Computed values

DFT (PBEsol) run on monoclinic Au₂La₃As₄ [#12] finished: bulk modulus K = 78 GPa
PET-OMat-S (machine-learned potential) run on rhombohedral HfSrSb₂ [#166] finished: bulk modulus K = 52 GPa
PET-OMat-S (machine-learned potential) run on monoclinic Al₂Ga₈AsPSb₈ [#8] finished: bulk modulus K = 48 GPa
PET-OMAD-S (machine-learned potential) run on monoclinic AlSc₂Y₂N₅ [#12] finished: bulk modulus K = 182 GPa
PET-MAD-S 1.6 (machine-learned potential) run on Ti5Sb [Cmmm] finished: bulk modulus K = 105 GPa
DFT (PBEsol) run on orthorhombic RhScSi₃ [#65] finished: bulk modulus K = 132 GPa
r2SCAN meta-GGA run on CsKLaBiSe4 [P2/m] finished: bulk modulus K = 35 GPa
DFT-LDA run on tetragonal Bi₂Ca₅O₂ [#123] finished: bulk modulus K = 64 GPa
DFT (PBEsol) run on cubic CaSiO₃ perovskite [#221] finished: bulk modulus K = 231 GPa; vs measured: bulk modulus = 232 GPa (perovskite, X-ray diffraction compression)
DFT (PBEsol) run on orthorhombic HgCs₂ClBr₃ [#71] finished: bulk modulus K = 16 GPa
DFT (PBEsol) run on trigonal InPd₆YGd [#156] finished: bulk modulus K = 124 GPa
DFT (PBEsol) run on trigonal Cu₅NiRu₂ [#156] finished: bulk modulus K = 208 GPa
EAM (force field) run on Co4Ni5 [I4/mmm] finished: bulk modulus K = 179 GPa
PET-OMat-S (machine-learned potential) run on rhombohedral Sn₃Au₂ [#167] finished: bulk modulus K = 59 GPa
PET-OMAD-S (machine-learned potential) run on hexagonal Cu₃Pt₂Ba [#191] finished: bulk modulus K = 108 GPa
PET-MAD-S 1.6 (machine-learned potential) run on V2Al2B [Amm2] finished: bulk modulus K = 130 GPa